* InGaZnO4 quenched into the amorphous state at 3 K ps⁻¹, O atom (bonded to 2 Ga and 1 Zn; 3.57 Å from the defect) at interstitial H (charge +1; as a hydroxyl; nearest metals Zn at 2.4 Å, Zn at 2.5 Å, In at 2.6 Å, Ga at 2.9 Å and In at 3.0 Å): DFT-r2SCAN (remark: not checked against measurements; a learned potential made the glass; includes a lasting rearrangement of the glass; without the cell's charged background, about 0.2 eV higher per unit of positive charge; with the core hole its sign may differ) O 1s binding energy shift in the initial-state approximation, relative to the O mean in the pristine film 0.39 eV, initial-state ΔBE(O 1s) vs. the same atom without the defect 0.22 eV
* gas-phase ion-pair formation e⁻ + ZnMe(NEt2) → Zn(NEt2)⁺ + CH3⁻ + e⁻: PBE0-D3(BJ)//ωB97X-D3(BJ) (remark: not checked against measurements) thermochemical reaction threshold ΔE(0 K) 10.22 eV
* freestanding (100)-oriented Hf0.5Zr0.5O2 thin film 8 cation layers thick, cut from the ferroelectric orthorhombic Pca2_1 phase, 2 H2O adsorbed for every 26 Å² of each face, alternately stacked Hf and Zr planes, polar direction parallel to c: r2SCAN on r2SCAN+rVV10 geometries (remark: the same calculation in r2SCAN+rVV10 missed its lab check) E_surf (mean of both faces, relative to the crystal and free H2O at 0 K) -0.12 J/m2, total-energy change on adsorption per H2O added to the pristine slab (negative if stabilizing) -1.373 eV
* a-InGaZnO (In:Ga:Zn = 5:1:6), Ga atom (neighbours O at 1.84, 1.88 and 1.89 Å; H at 1.64 Å; nearest metal Zn at 3.08 Å; 1.64 Å from the defect) at an O vacancy holding one H (charge +1; as H on metal; the missing O was bonded to 1 In, 1 Ga and 1 Zn; nearest metals Ga at 1.8 Å, Zn at 2.0 Å, In at 2.5 Å, Zn at 3.3 Å and In at 3.8 Å): r2SCAN ΔSCF (remark: not checked against measurements; a learned potential made the glass; without the cell's charged background, about 0.2 eV higher per unit of positive charge) EB(Ga 2p) − ⟨EB(Ga 2p, defect-free film)⟩ 0.50 eV
* Al3Sc (Pm-3m, No. 221), diffusion of interstitial H, excl. tunneling effects: PBEsol + harmonic transition-state theory on rescaled r2SCAN geometries and vibrations (remark: not checked against measurements) log₁₀[D(100 °C)/(m² s⁻¹)] -9.6, log₁₀[D(400 °C)/(m² s⁻¹)] -8.3, log₁₀[D(800 °C)/(m² s⁻¹)] -7.7, diffusion Ea (local Arrhenius slope, 400 °C) 0.21 eV, base-10 logarithm of the Arrhenius prefactor for diffusion in m²/s at 400 °C -6.7
* MoOI2* → MoI2* + O* on Mo(111): r2SCAN+rVV10//rev-vdW-DF2 (remark: the same calculation in rev-vdW-DF2 missed its lab check; a bond is so stretched that an adsorbate may be little more than its pieces) activation barrier relative to the adsorbed reactant 0.79 eV
* O-precovered W(110) (θ = 0.5 ML, threefold hollows, 2×1 structure), reaction SiMe3(NMe2) → SiMe3* + NMe2* (SiMe3(NMe2) = (dimethylamino)trimethylsilane), cell footprint 1.13 nm²: RPBE//r2SCAN+rVV10 (remark: not checked against measurements) reaction energy with the products still adsorbed, referenced to the separated reactants 0.64 eV
* gas-phase ion-pair formation e⁻ + ZrMeCl2 → ZrMeCl⁺ + Cl⁻ + e⁻: r2SCAN-D4//ωB97X-D3(BJ) (remark: not checked against measurements) thermochemical reaction threshold ΔE(0 K) 8.46 eV
* interstitial H in non-crystalline In-Zn oxide of metal ratio In:Zn = 5:1, S3 (174-atom structural model): HISS (remark: a learned potential made the glass; not checked against measurements) Ec − E(+1/-1) between the ground-state sites of the two charge states (q = -1: hydride only) -0.91 eV, (+1/-1) charge transition level below the conduction band minimum, between the most stable site of each charge state -0.14 eV
* the reactant complex of the gas-phase protolysis GaF3 + CH3OH → Ga(CH3O)F2 + HF, singlet: ωB97M-V//ωB97X-D3(BJ) (remark: not checked against measurements) enthalpy change from the free reactants at 298 K -120.7 kJ mol⁻¹
* the Hf vacancy on Hf/Si-terminated C49 HfSi2(001), ideal cut: RPBE (remark: not checked against measurements; its lowest form is Si vacancy plus Si on Hf's site; this ideal face wouldn't be stable in equilibrium) effective energy of formation at 300 °C with respect to the bulk stoichiometric crystal 0.51 eV
* 2H-WSe2, point defect Fe_W, chemical potentials referenced to the elemental phases: r2SCAN+rVV10 with HSE06 band edges (remark: not checked against measurements) formation energy with the Fermi level at midgap 2.69 eV, q minimizing the formation energy E_f(q) at EF = Eg/2 above the VBM 0.00 e
* gas-phase dissociative ionization e⁻ + YHEt2 → YHEt⁺ (rearranged) + C2H5 + 2 e⁻: PBE0-D3(BJ)//ωB97X-D3(BJ) (remark: not checked against measurements) thermochemical reaction threshold ΔE(0 K) 8.25 eV
* AlH3_ads on rhodium (111): detailed balance with unit sticking on optB88-vdW//rev-vdW-DF2 (remark: the same calculation in rev-vdW-DF2 missed its lab check on binding energies) log10(k_des/s⁻¹) at 200 °C -21.5, log10(k_des/s⁻¹) at 300 °C -15.0, log10(k_des/s⁻¹) at 400 °C -10.5
* F-containing amorphous SiO2 (restructured, HF uptake of 2.8 molecules nm⁻²), reaction HF(g) → HF(surface, split or whole), simulation cell with a 1.45 nm² cross-section parallel to the surface: RPA@PBEsol//r2SCAN+rVV10 (remark: not checked against measurements; a rebuilt layer, which a real surface needn't reach; one patch of a glass that a learned potential made) average ΔE of reaction over the coverage range from zero to the present coverage -0.66 eV
* freestanding (101)-oriented HfO2 thin film 8 cation layers thick, cut from the ferroelectric orthorhombic Pca2_1 phase, top and bottom surfaces each losing 1 O per 36 Å² cell and gaining 2 F per O lost, polar direction c: r2SCAN on r2SCAN+rVV10 geometries (remark: not checked against measurements; it may have no barrier to the lower form; only metastable) vacuum level on the side the polarization points toward minus that on the opposite side -2.35 eV
* otherwise H-covered Si(001)-2×1, reaction SiH3CH3(g) → SiH2CH3* + H* (dissociative adsorption; SiH2CH3 goes to the Ge atom and H to the Si atom) at the two atoms of one dimer (bare Si and bare Ge), 2.36 nm² cell: r2SCAN+rVV10 (remark: not checked against measurements) E_ads of the unreacted molecule (negative = bound) -0.53 eV, reaction energy ΔE, separated reactants → product -2.18 eV
* tetragonal (P42/nmc) ZrO2 with Se on 1.56% of the anion sites, σ = 0, Zr32O63Se supercell: DFT-PBEsol (remark: not checked against measurements; the tetragonal cell is distorted, and is tetragonal only on average; the cell is held, and may deform if free) direction-averaged optical permittivity 5.66
* the reaction CH2CHC(O)CHCCHC* → CHCHC(O)CHCCHC* + H* on Ru(0001): RPBE//rev-vdW-DF2 activation barrier relative to the adsorbed reactant 0.46 eV
* PdSi (Pnma, No. 62), 0.2 atomic percent excess palladium: r2SCAN + transition-state theory with r2SCAN vibrations (remark: this method missed its lab check on diffusion in compounds; a lower path may exist) diffusion activation energy Q in the b direction at 300 °C for net transport of entire formula units (not tracer diffusion) 0.87 eV, log10 of the mass-transport (not tracer) diffusion coefficient of whole formula units in cm²/s at 100 °C along the b axis -18.4, log10 of the mass-transport (not tracer) diffusion coefficient of whole formula units in cm²/s at 300 °C along the b axis -14.2, log10 of the mass-transport (not tracer) diffusion coefficient of whole formula units in cm²/s at 400 °C along the b axis -13.1, D0,b(formula unit), net transport, not tracer 3e-07 cm²/s, ΔV* of the net-transport diffusivity of whole formula units (not tracer), along b -0.91 atomic volumes
* Si(100)-(2×1), with one F on each dimer atom, etch step (*Si)2(*SiF)SiF + HF(g) → (*Si)2SiF2 + *SiHF (HF breaking the Si-Si dimer bond; biaxially strained by -2%), 1.14 nm² cell: HSE06-D3(BJ)//r2SCAN+rVV10 with a ωB97M-V cluster correction (remark: r2SCAN+rVV10 missed its lab check on barriers) intrinsic activation barrier (referenced to the adsorbed reactants) 1.63 eV, ΔE‡ measured from the separated reactants 1.30 eV, backward activation energy Ea,b 2.84 eV, largest energy rise from any state to a later one on the reaction profile (overall barrier) 1.63 eV
* dissociative electron attachment to gas-phase ClO yielding Cl⁻ and O: ωB97M-V//ωB97X-D3(BJ) (remark: not checked against measurements) thermochemical reaction threshold ΔE(0 K) -0.80 eV
* rock salt-type ZnO:Mg (33.3% of cations), no applied stress, one SQS realization with cell contents Zn32Mg16O48: r2SCAN+rVV10 cell volume per cation 18.99 Å^3
* Au (Fm-3m, No. 225), unsupported (100) film with a thickness of 0.62 nm, made, conduction along [001] at 300 K, 3 atomic planes thick: DFT-r2SCAN (remark: not checked against measurements) width-normalized ballistic conductance at ΔEF = -0.2 eV 7.44 G₀/nm, width-normalized ballistic conductance at ΔEF = -0.1 eV 7.62 G₀/nm, width-normalized ballistic conductance at ΔEF = +0.1 eV 7.84 G₀/nm, width-normalized ballistic conductance at ΔEF = +0.2 eV 8.07 G₀/nm